r²SCAN run on near-interface V_O at the 4H-SiC(112̄0)/SiO₂ interface, 0.0 Å into the amorphous SiO2 from interface 1, total charge 0, reaction: Si-Si + H2O → Si-OH + H-Si (remark: one path at one site in one model; an end point may not be fully relaxed; may include a change elsewhere in the stack; not checked against measurements) finished: ΔEIS vs. neutral site + H₂O(g) = 0.31 eV, ETS − E(site⁰) − E(H₂O, gas) = 1.63 eV, relative energy of the final state (zero: separated neutral site and H₂O gas molecule) = -0.07 eV
r2SCAN+rVV10 run on regular network Ga-O bond near the interface of a-InGa₃Zn₂O₈ with an a-HfO₂ overlayer, 2.2 Å into the amorphous InGa3Zn2O8 from interface 1, total charge 0, reaction: Ga-O + H2O → Ga-OH + H-O (remark: one path at one site in one model; may include a change elsewhere in the stack; not checked against measurements) finished: ΔEIS vs. neutral site + H₂O(g) = -0.40 eV, ETS − E(site⁰) − E(H₂O, gas) = 0.14 eV, relative energy of the final state (zero: separated neutral site and H₂O gas molecule) = -0.39 eV
HISS run on vacant O site near the interface of (001)-oriented monoclinic HfO₂ on amorphous SiO₂, 2.2 Å into the amorphous SiO2 from interface 1, total charge 0, reaction: Si-Si + H2O → Si-OH + H-Si (remark: one path at one site in one model; an end point may not be fully relaxed; not checked against measurements) finished: ΔEIS vs. neutral site + H₂O(g) = -0.08 eV, relative energy of the final state (zero: separated neutral site and H₂O gas molecule) = -1.19 eV
r2SCAN+rVV10 run on near-interfacial oxygen vacancy in the Si₄O₅N₂/Si(001) system, 0.3 Å into the amorphous Si4O5N2 from interface 1, total charge 0, reaction: Si-Si + H2O → Si-OH + H-Si (remark: one path at one site in one model; an end point may not be fully relaxed; the path dips below its start; not checked against measurements) finished: ΔEIS vs. neutral site + H₂O(g) = 0.85 eV
RPBE run on defect-free In-O bonding site near the interface of an a-SiO₂ film on a-InGaZnO₄ (model 2), 0.2 Å into the amorphous SiO2 from interface 2, total charge 0, reaction: In-O + H2O → In-OH + H-O (remark: one path at one site in one model; the bonds that change differ from those named; the reactants have a lower arrangement; not checked against measurements) finished: ΔEIS vs. neutral site + H₂O(g) = 0.65 eV
RPBE run on regular network Zn-O bond near the interface of a-InGaZn₄O₇ with an a-Al₂O₃ overlayer, 0.2 Å into the amorphous Al2O3 from interface 1, total charge 0, reaction: Zn-O + H2O → Zn-OH + H-O (remark: one path at one site in one model; not checked against measurements) finished: ΔEIS vs. neutral site + H₂O(g) = 1.34 eV, ETS − E(site⁰) − E(H₂O, gas) = 2.85 eV, relative energy of the final state (zero: separated neutral site and H₂O gas molecule) = 1.48 eV
r2SCAN+rVV10 run on oxygen vacancy close to the Si(001)–SiO₂ interface in structural model 2, 1.4 Å into the Si from interface 1, total charge 0, reaction: Si-Si + H2O → Si-OH + H-Si (remark: one path at one site in one model; may include a change elsewhere in the stack; not checked against measurements) finished: ΔEIS vs. neutral site + H₂O(g) = -0.40 eV, ETS − E(site⁰) − E(H₂O, gas) = 0.87 eV, relative energy of the final state (zero: separated neutral site and H₂O gas molecule) = -0.47 eV
r²SCAN run on an O vacancy near the interface of SiO2 on the polar faces of GaN, 6.1 Å into the amorphous SiO2 from interface 1, the Ga face, (0001), of GaN against SiO2, total charge 0, reaction: Si-Si + H2O → Si-OH + H-Si (remark: one path at one site in one model; may include a change elsewhere in the stack; not checked against measurements) finished: ΔEIS vs. neutral site + H₂O(g) = -0.20 eV, ETS − E(site⁰) − E(H₂O, gas) = 0.75 eV, relative energy of the final state (zero: separated neutral site and H₂O gas molecule) = -2.80 eV
RPBE run on regular homopolar Ge-Ge bond near the GeO₂/Ge(001) interface, 1.1 Å into the Ge from interface 1, total charge 0, reaction: Ge-Ge + H2O → Ge-OH + H-Ge (remark: one path at one site in one model; an end point may not be fully relaxed; not checked against measurements) finished: ΔEIS vs. neutral site + H₂O(g) = 0.46 eV, ETS − E(site⁰) − E(H₂O, gas) = 2.84 eV, relative energy of the final state (zero: separated neutral site and H₂O gas molecule) = 2.13 eV
r2SCAN+rVV10 run on regular Hf-O bond near the interface of amorphous HfO2 on monolayer WSe2, 2.4 Å into the amorphous HfO2 from interface 1, total charge 0, reaction: Hf-O + H2O → Hf-OH + H-O (remark: one path at one site in one model; not checked against measurements) finished: ΔEIS vs. neutral site + H₂O(g) = -0.83 eV, ETS − E(site⁰) − E(H₂O, gas) = 0.20 eV
r2SCAN+rVV10 run on regular network Zn-O bond near the interface of a-InGa₃Zn₂O₈ with an a-Al₂O₃ overlayer, 1.6 Å into the amorphous InGa3Zn2O8 from interface 1, total charge 0, reaction: Zn-O + H2O → Zn-OH + H-O (remark: one path at one site in one model; the bonds that change differ from those named; not checked against measurements) finished: ΔEIS vs. neutral site + H₂O(g) = -0.82 eV, ETS − E(site⁰) − E(H₂O, gas) = -0.02 eV, relative energy of the final state (zero: separated neutral site and H₂O gas molecule) = -0.52 eV
HISS run on regular Al-O bond near the interface of Al2O3 on Al0.25Ga0.75N(0001), 1.6 Å into the amorphous Al2O3 from interface 1, the Ga face, (0001), of Al0.25Ga0.75N against Al2O3, total charge 0, reaction: among the atoms of Al-O + H2O, a step that breaks Ga-O, O-Al, O-Al, Al-O and O-H and forms Ga-O, Al-O, O-H, O-Al, Al-O, Al-O and Al-O (remark: one path at one site in one model; not checked against measurements) finished: ΔEIS vs. neutral site + H₂O(g) = 1.42 eV, relative energy of the final state (zero: separated neutral site and H₂O gas molecule) = 0.82 eV